Calculated properties

Within r2SCAN+rVV10 with HSE06 band edges, a Li_Cd center in magnesium cadmium zinc telluride MgCdZn2Te4 in I-42m (at the chemical potential limit most favorable to the defect) (remark: further charges may be stable) is found to have a formation energy at the VBM for charge state 0 of 1.03 eV and a formation energy at the VBM for charge state -1 of 1.17 eV.

Within DFT (r2SCAN), the (010) surface of Mg8Ir2Au in C2/m (ending in Mg8Ir2Au over Mg8Ir2Au) is found to have a γ_surf of 1.12 J m⁻².